Calculated properties

[rev-vdW-DF2 on r2SCAN+rVV10 geometries] single K atom on free-standing monolayer 1H-WS₂ with a V_WS3 vacancy complex (one W and three neighbouring S, cut from the upper face) (remark: the same calculation in r2SCAN+rVV10 missed its lab check): adsorption energy at the most stable site, relative to the isolated atom (positive = bound) = 2.61 eV, ETS (through-sheet penetration, free atom = 0) = 0.71 eV, ΔE at the most stable site, relative to an adatom on the defect-free sheet = -1.43 eV, energy of the penetration transition state referenced to the adatom on the pristine sheet = 1.88 eV
[RPBE on rescaled r2SCAN geometries] cubic copper [Fm3̄m], Cl-H pair (Cl on Cu's site and interstitial H), 108-atom host supercell, defects separated by 2.46 Å, no host atom adjacent to both, 5 copper atoms next to the hydrogen (remark: not checked against measurements): binding energy Eb (positive values indicate an attractive interaction) = 0.077 eV
[r2SCAN+rVV10] Ir on free-standing pristine 1L 1H-WSe₂ under +2% biaxial strain (tensile) (remark: this method missed its lab check): adsorption energy at the most stable site, relative to the isolated atom (positive = bound) = 3.58 eV, formation energy at the most stable site, referenced to bulk Ir = 4.00 eV
[RPBE on r2SCAN+rVV10 geometries] single Ti atom on freestanding pristine monolayer 1H-MoS₂ (remark: the same calculation in r2SCAN+rVV10 missed its lab check; a lower state that displaces an atom of the sheet isn't counted): adsorption energy at the most stable site, relative to the isolated atom (positive = bound) = 2.08 eV
[RPBE on r2SCAN+rVV10 geometries] isolated Au atom on substrate-free 1T-TiS₂ single layer with a cross-layer S vacancy pair on nearest-neighbour top and bottom sites (remark: the same calculation in r2SCAN+rVV10 missed its lab check; the empty opening is metastable): adsorption energy at the most stable site, relative to the isolated atom (positive = bound) = 2.39 eV, ETS (through-sheet penetration, free atom = 0) = -0.90 eV, ΔE at the most stable site, relative to an adatom on the defect-free sheet = -1.52 eV, energy of the penetration transition state referenced to the adatom on the pristine sheet = -0.03 eV
[rev-vdW-DF2 on r2SCAN+rVV10 geometries] one In adatom on free-standing monolayer 1H-MoS₂ with a 21.8° pentagon/heptagon tilt grain boundary (S-S bonded) (remark: the same calculation in r2SCAN+rVV10 missed its lab check): adsorption energy at the most stable site, relative to the isolated atom (positive = bound) = 2.34 eV, ETS (through-sheet penetration, free atom = 0) = -0.11 eV, ΔE at the most stable site, relative to an adatom on the defect-free sheet = -1.07 eV, energy of the penetration transition state referenced to the adatom on the pristine sheet = 1.16 eV
[r2SCAN+rVV10] one Sr atom on a freestanding ML h-BN membrane with a tetra-vacancy (N site and its three nearest-neighbour sites empty) (remark: this method missed its lab check): adsorption energy at the most stable site, relative to the isolated atom (positive = bound) = 9.16 eV, ETS (through-sheet penetration, free atom = 0) = -9.05 eV, formation energy at the most stable site, referenced to bulk Sr = -7.18 eV, ΔETS for passing through the sheet (ref. bulk Sr) = -7.07 eV, ΔE at the most stable site, relative to an adatom on the defect-free sheet = -8.94 eV, energy of the penetration transition state referenced to the adatom on the pristine sheet = -8.83 eV
[r2SCAN+rVV10] lone niobium adatom on suspended monolayer graphene with a subnanometre one-ring pore (six C atoms removed) whose 6 edge atoms are each capped by one hydrogen atom (remark: this method missed its lab check; a lower state that displaces an atom of the sheet isn't counted): adsorption energy at the most stable site, relative to the isolated atom (positive = bound) = 2.02 eV, formation energy at the most stable site, referenced to bulk Nb = 4.75 eV, ΔE at the most stable site, relative to an adatom on the defect-free sheet = -0.77 eV
[r2SCAN+rVV10] one Rh atom on free-standing monolayer 1T-HfSe2 with one Se vacancy in the upper face (remark: this method missed its lab check): adsorption energy at the most stable site, relative to the isolated atom (positive = bound) = 5.62 eV, formation energy at the most stable site, referenced to bulk Rh = 0.17 eV, ΔE at the most stable site, relative to an adatom on the defect-free sheet = -1.52 eV
[RPBE on r2SCAN+rVV10 geometries] one Y atom on free-standing monolayer h-BN with a four-atom hole (one N and its three neighbours) whose 6 rim atoms are replaced by O (remark: the same calculation in r2SCAN+rVV10 missed its lab check): adsorption energy at the most stable site, relative to the isolated atom (positive = bound) = 1.02 eV, ETS (through-sheet penetration, free atom = 0) = -0.77 eV, ΔE at the most stable site, relative to an adatom on the defect-free sheet = -1.07 eV, energy of the penetration transition state referenced to the adatom on the pristine sheet = -0.83 eV
[rev-vdW-DF2 on r2SCAN+rVV10 geometries] Al/1T-SnS₂ monolayer with one upper-face S monovacancy (one Al atom, no substrate) (remark: the same calculation in r2SCAN+rVV10 missed its lab check; a site away from the opening is lower): adsorption energy at the most stable site, relative to the isolated atom (positive = bound) = 4.94 eV, ΔE at the most stable site, relative to an adatom on the defect-free sheet = -1.27 eV
[HSE06+rVV10 on r2SCAN+rVV10 geometries] isolated Pd atom on defective free-standing ML InSe (one V_Se, upper face) (remark: the same calculation in r2SCAN+rVV10 missed its lab check): adsorption energy at the most stable site, relative to the isolated atom (positive = bound) = 4.79 eV, ETS (through-sheet penetration, free atom = 0) = -2.54 eV
[rev-vdW-DF2 on r2SCAN+rVV10 geometries] single Pt atom on suspended 1H-MoS₂ monolayer with a nearest opposite-face pair of S vacancies at 6% biaxial tension (remark: the same calculation in r2SCAN+rVV10 missed its lab check): adsorption energy at the most stable site, relative to the isolated atom (positive = bound) = 6.74 eV, ETS (through-sheet penetration, free atom = 0) = -6.70 eV
[RPBE on r2SCAN+rVV10 geometries] one Al atom on free-standing pristine graphene, at 6% biaxial tension (remark: the same calculation in r2SCAN+rVV10 missed its lab check): adsorption energy at the most stable site, relative to the isolated atom (positive = bound) = 1.13 eV, ETS (through-sheet penetration, free atom = 0) = 5.27 eV
[r2SCAN+rVV10] one Zn atom on free-standing monolayer 1H-MoSe2 with a vacancy of one Mo and all its six Se neighbours (remark: this method missed its lab check; the empty opening is metastable): adsorption energy at the most stable site, relative to the isolated atom (positive = bound) = 3.38 eV, formation energy at the most stable site, referenced to bulk Zn = -1.70 eV, ΔE at the most stable site, relative to an adatom on the defect-free sheet = -3.18 eV
[HSE06+rVV10 on r2SCAN+rVV10 geometries] single Ag atom on unsupported 1H-phase MoS₂ monolayer with a pore left by removing one Mo and its full shell of six S (remark: the same calculation in r2SCAN+rVV10 missed its lab check; the empty opening is metastable): adsorption energy at the most stable site, relative to the isolated atom (positive = bound) = 4.43 eV, ΔE at the most stable site, relative to an adatom on the defect-free sheet = -3.71 eV